Within RPBE, the (111) surface of IrO2 (space group Pa-3) is found to have a RPBE Ead(OH) of 0.33 eV, a RPBE Ead(OOH) of 3.42 eV and an E_ads(OH) − E_ads(OOH) (RPBE) of -3.1 eV.